Simulation summary

PET-MAD-S 1.6 (machine-learned potential) gives Nb3Cd2 (Fmmm) an average volume per atom of 19 Å3/atom.

PET-OMat-S (machine-learned potential) predicts that Cu4Hg2SnGeS8 (Amm2) has an average volume per atom of 21 Å3/atom.

GGA-PBEsol gives a Fe$_{Bi}$ center (site 1 of 2) in Bi$_{3}$La$_{4}$Te (I4/mmm) (substituted fraction x = 1/12) a ΔE$_{sub}$ of 4.1 eV.

HSE06 hybrid DFT predicts that In$_{3}$CuAg$_{4}$ (P3m1) has a DOS near E$_{F}$ (about ±0.2 eV) of 0.268 states/eV per atom.